| Compound | System | Functional | Remark | Result |
|---|---|---|---|---|
| Si(100)-(2×1):F with one F per dimer Si atom | one impact of a neutral 25 eV Ne atom, straight down the normal, aimed 1.31 Å off the Si atom sitting 2.5 Å below the top and 0.63 Å off the Si atom sitting 3.9 Å below the top, slab at 0 K | r2SCAN+rVV10 on r2SCAN geometries | not checked against measurements; not converged with the k-mesh; one trajectory, not a mean | lasting energy change of the relaxed slab holding the Ne and whatever left it, at rest, relative to the untouched slab and the free projectile 7.04 eV |
| hydroxylated monoclinic HfO$_{2}$(-111) with 2.3 singly coordinated and 2.3 bridging OH per nm², after OH-for-F exchange at 4.6 per nm² | one impact of a neutral 25 eV Ar atom, straight down the normal, aimed 1.81 Å off the O atom sitting 0.2 Å below the top and 0.91 Å off the O atom sitting 1.0 Å below the top, slab at 0 K | PBEsol on r2SCAN geometries | not checked against measurements; one trajectory, not a mean; too near zero to tell its sign | reaction energy for initial slab + free projectile → relaxed slab + outgoing species at rest 0.00 eV |
| GaN(0001) with three Cl for every four top Ga atoms | one impact of a neutral 35 eV Ar atom, at normal incidence, aiming point 0.1 Å from the highest-lying atom (Cl), impact line 0.13 Å from Cl 2.1 Å higher than the top and 0.40 Å from Ga at the top, slab temperature 0 K | r2SCAN+rVV10 on r2SCAN geometries | not checked against measurements; one trajectory, not a mean; too near zero to tell its sign | reaction energy for initial slab + free projectile → relaxed slab + outgoing species at rest 0.00 eV |
| Mo(110) covered by a half-monolayer O adlayer in threefold hollows, (2×1) periodicity | one impact of a neutral 50 eV Ar atom, incident at 30° from the normal, on a line that passes 0.18 Å from Mo at the top and 1.82 Å from O 1.1 Å above the top, slab at 0 K | RPBE on r2SCAN geometries | not checked against measurements; one trajectory, not a mean | reaction energy for initial slab + free projectile → relaxed slab + outgoing species at rest 0.37 eV |